{"compound": "SrCaBiSbO6", "space_group": "R3", "method": "vdW-DF3-opt2", "remark": "doubtful: the cell and its end members may not have kept one structure", "Ca2BiSbO6–Sr2BiSbO6 mixing energy (R3 endmembers as reference) [meV per atom]": 12.60}